WC predicts that Co10NiPtAl4 in Imm2 (remark: doubtful: it includes the strain energy of another functional's geometry) has a heat of formation of -0.26 eV per atom.
r2SCAN gives Zr₃GeO₈ in I4̄2m a calculated width of the largest electronic gap close to EF of 4.619 eV and a calculated HOMO-LUMO gap of 4.619 eV.
r2SCAN predicts that a Si_As center (site 1 of 2) in Sc₆P₂As₃Sb in P1̄ (1 in every 9 substituted) has an average DOS within approximately ±0.4 eV of the Fermi level of 0.160 states/eV per atom.
r2SCAN gives a Se_Sb center (site 1 of 5) in InGa₅AsSb₅ in P3m1 (1 in every 20 substituted) a cell parameter a of 4.337 Å, a cell length c of 21.25 Å, an avg. dopant–NN distance (4 neighbors) of 2.649 Å and a volume change per atom of -0.078 %.
r2SCAN predicts that a neutral Br vacancy in K3OBr in P4/mbm (30-atom cell) has a calculated width of the largest electronic gap close to EF of 0.322 eV and a calculated HOMO-LUMO gap of 0.232 eV.
PET-OMAD-S (machine-learned potential) predicts that PtPd₂Cu in Cmcm has a K0 of 197 GPa.
HISS predicts that the ordered ScTe₀.₅S₀.₅ (112̄0) surface in P6₃/mmc (3.8 Å slab) has a workfunction of 3.69 eV.
HSE06+D3 predicts that a two-dimensional crystal of ScClI₂ in C2/m (2-layer slab) has an electron affinity χ of 3.63 eV.
PET-OMat-S (machine-learned potential) predicts that the BaTaRhO₆ (112̄0) surface in P312 (5.3 Å slab) has a surface energy of 0.56 J/m^2.
HSE06 predicts that Cd substituting for W in W in Im-3m (1 in 32) has an average DOS within approximately ±0.4 eV of the Fermi level of 0.300 states/eV per atom.
r2SCAN predicts that a Liᵢ⁰ center in InMnGaF₆ in P312 (supercell of 27 atoms) has a largest displacement of a host atom of 1.732 Å.
vdW-DF-cx predicts that Sc substituting for Sr in Sr6TiO8 in Fm-3m (1 in 12) (remark: doubtful: it includes the strain energy of another functional's geometry) has a substitutional energy of 0.58 eV.
LDA gives a two-dimensional crystal of In₂PbF₄ in I4/mmm (number of layers: 1) an electron affinity χ of 2.77 eV.
PBEsol predicts that the (100) surface of InGa3Al2P6 in C2 (11.7 Å film) has a VBM depth below vacuum of 5.46 eV.
r2SCAN+rVV10 gives a two-dimensional crystal of TaSn₄S₅Se₅ in Cm (number of layers: 1) (remark: doubtful) a workfunction of 5.50 eV.
rMS-RPBEl predicts that a V_Pd⁰ center (site 3 of 4) in MgTi₂Pd₉ in P4/mmm (supercell of 48 atoms) has an average DOS within approximately ±0.4 eV of the Fermi level of 0.593 states/eV per atom.